## Au2Si (space group Cmc21, #36)
r²SCAN+rVV10 results
density of states within about 0.2 eV of the Fermi level: 0.120 states/eV per atom

## VCu2 (space group Cmcm, #63), on the lattice of VAu2
PBEsol results
calculated band gap: 0.00 eV

## NaAlS2 (space group R-3m, #166)
B1WC results
calculated band gap: 2.03 eV

## ZrIr2Fe (space group P4/mmm)
HSE06 results
remark: doubtful: the cell isn't fully relaxed
net moment: 0.95 μB/atom

## HfCoP (space group P-6m2, #187)
MS-B86bl results
density of states within about 0.2 eV of the Fermi level: 0.548 states/eV per atom
mean Fermi velocity: 3.903 10⁵ m/s

## LaTiSi3 (space group P63/mmc, #194)
r²SCAN results
resistivity from phonons at 300 K (in the basal plane): 23.25 μΩ cm
resistivity from phonons at 300 K (along c): 25.11 μΩ cm
electron-phonon coupling constant λ: 0.193
electrons' mean free path at 300 K: 13.60 nm

## ordered W0.5Mo0.5Ru (space group Pmmm, #47)
r²SCAN results
volume: 14.7 Å³/atom

## CsLiSnS2 (space group C2/m, #12)
r²SCAN results
mean electronic relative permittivity: 4.732
long-wavelength refractive index (mean over directions): 2.175

## TiNbVW (space group F-43m, #216), at 1.5 GPa
PBEsol results
volume: 15.4 Å³/atom

## W3Ta (space group P4/mmm, #123)
PET-OMAD-S (machine-learned potential) results
elastic constant C44: 102.2 GPa
Poisson's ratio (Hill average): 0.333
longitudinal speed of sound in a polycrystal: 4.597 km/s
transverse speed of sound in a polycrystal: 2.300 km/s
elastic Debye temperature: 304.1 K

## NbWSi (space group Fmmm, #69)
HSE06 results
calculated band gap: 0.00 eV

## ZrMo2C (space group Cmmm, #65)
PET-OMat-S (machine-learned potential) results
remark: without LO-TO splitting
top optical phonon: 643 cm-1

## YZr3 (space group P63/mmc, #194)
r²SCAN results
lattice constant a: 6.698 Å
lattice constant c: 5.225 Å
density: 5.932 g/cm³
mean distance to the nearest neighbour: 3.230 Å

## ordered SrMg0.5Zn0.5 (space group P4/mmm, #123), +3.38% shear strain between [100] and [001]
PET-OMat-S (machine-learned potential) results
remark: without LO-TO splitting
top optical phonon: 164 cm-1

## ZnTlAlS4 (space group I-4, #82)
PBEsol results
remark: without LO-TO splitting
top optical phonon: 430 cm-1

## Hf3Sb (space group Pm-3n, #223)
PBEsol results
volume: 20.8 Å³/atom